Simulation summary

PBEsol+DMFT predicts that MoKO3 (No. 221) (u: 2.7, j: 0.28, wavelength: 1064) has a free electrons' plasma energy by DMFT of 4.58 eV, a plasma edge by DMFT of 1.85 eV, a ε1 at 1064 nm by DMFT of -10.4 and a ε2 at 1064 nm by DMFT of 1.9.